Simulation summary

an isolated pair of neutral Ne and S atoms (lowest electronic state found, positive if the S end is positive) was studied in scalar-relativistic r2SCAN, where its electric dipole moment at an internuclear distance of 2.4 Å equals -0.44 D, its electric dipole moment at an internuclear distance of 2.6 Å equals -0.26 D and its electric dipole moment at an internuclear distance of 2.8 Å equals -0.15 D.

gaseous Ti(NEt2) (name: (diethylamido)titanium) was studied in ωB97M-V without VV10//ωB97X-D3(BJ) (remark: a ground state's spin is unsure), where its magnitude of the dipole moment equals 0.09 D.

Within ωB97M-V without VV10//ωB97X-D3(BJ), gaseous FeMe (name: methyliron) is found to have a magnitude of the dipole moment of 1.87 D.

Within scalar-relativistic r2SCAN, an isolated neutral Ga–Cs atom pair (lowest state found, a positive value means Cs is the positive end of the dipole) is found to have an electric dipole moment at an internuclear distance of 1.3 Å of 5.35 D, an electric dipole moment at an internuclear distance of 1.4 Å of 5.68 D, an electric dipole moment at an internuclear distance of 1.5 Å of 5.94 D, an electric dipole moment at an internuclear distance of 1.6 Å of 6.14 D, an electric dipole moment at an internuclear distance of 1.8 Å of 6.37 D and an electric dipole moment at an internuclear distance of 2 Å of 6.50 D.

gaseous PPhCl2 (name: dichloro(phenyl)phosphine) was studied in ωB97M-V without VV10//ωB97X-D3(BJ), where its magnitude of the dipole moment equals 2.82 D.

gaseous InCl2(NHEt) was studied in PBE0-D3(BJ), where its magnitude of the dipole moment equals 3.29 D, its HOMO level equals -7.29 eV, its calculated HOMO-LUMO energy gap equals 5.25 eV, its zero-point vibrational energy (ZPVE) equals 221.2 kJ mol⁻¹, its S⦵(298 K) equals 416 J/(mol K) and its harmonic frequency of the mode with the highest IR intensity equals 1139 cm-1.

gaseous AlCl(SMe) (name: chloro(methanethiolato)aluminium) was studied in ωB97M-V without VV10//ωB97X-D3(BJ), where its magnitude of the dipole moment equals 0.38 D.

gaseous Cu(vtms) (name: (vinyltrimethylsilane)copper) was studied in ωB97M-V without VV10//ωB97X-D3(BJ), where its magnitude of the dipole moment equals 3.18 D.

Within scalar-relativistic r2SCAN, an isolated neutral F–Rb atom pair (lowest state found, a positive value means Rb is the positive end of the dipole) is found to have an electric dipole moment at an internuclear distance of 1.6 Å of 2.61 D and an electric dipole moment at an internuclear distance of 1.8 Å of 4.68 D.

Within ωB97X-D3(BJ), gaseous IrHCl2(CO)3 is found to have a permanent electric dipole moment (μ) of 5.40 D.

gaseous PhNMe2 (name: N,N-dimethylaniline) was studied in ωB97M-V without VV10//ωB97X-D3(BJ), where its magnitude of the dipole moment equals 1.84 D and its mean static electronic polarizability volume α′ equals 16.2 Å^3.

Within ωB97M-V without VV10//ωB97X-D3(BJ), gaseous AlOF (name: fluorooxoaluminium) is found to have a magnitude of the dipole moment of 3.48 D.